First-principles data

rev-vdW-DF2//r2SCAN+rVV10 run on fluorinated monoclinic HfO2(-111), with 18.3 F per nm², reaction Hf* + NMe3(g) → Hf(NMe3)* at a top Hf atom (originally bonded to 6 F; already out on the surface, 6.3 Å from its lattice site), in a rebuilt form of the surface, 1.31 nm² cell (remark: not checked against measurements; the surface has many rebuilt forms, and lower ones may exist; the surface is metastable, as it has a lower form) finished: ligand-uptake reaction energy = -1.62 eV
ωB97M-V//r2SCAN+rVV10 run on GaN(0001) with Cl:Ga(top) = 3:4, reaction Ga* + Cl* + HI(g) → GaI* + HCl(g) at a top Ga atom (originally bonded to 3 N and 2 Cl), cell area 1.05 nm² (remark: not checked against measurements; the polar slab has an unscreened field) finished: ligand-uptake reaction energy = -0.27 eV
RPBE//r2SCAN+rVV10 run on β-phase ZrF4(100) with a single added ZrF4 unit, reaction Zr* + en(g) → Zr(en)* (en = ethylenediamine) at the added Zr atom (originally bonded to 6 F), cell area 1.54 nm² (remark: not checked against measurements) finished: ligand-uptake reaction energy = -1.58 eV